First-principles data

C4H10N4O2 in P-1 | r2SCAN+rVV10 shifted to the HSE06 gap | E_onset (direct absorption, α = 1/μm): 6.84 eV | theoretical optical absorption onset relative to Eg: 0.46 eV | E_onset (direct absorption, α = 10/μm): 6.94 eV | direct absorption coefficient at 589 nm: 0.00 per μm | photovoltaic efficiency limit of a 0.5 μm film from direct optical transitions: 0.0 %
SrSn(PO₄)₂ in P3̄ | r2SCAN shifted to the HSE06 gap | E_onset (direct absorption, α = 1/μm): 6.43 eV | theoretical optical absorption onset relative to Eg: 0.56 eV | E_onset (direct absorption, α = 10/μm): 6.95 eV | direct absorption coefficient at 589 nm: 0.00 per μm | photovoltaic efficiency limit of a 0.5 μm film from direct optical transitions: 0.0 %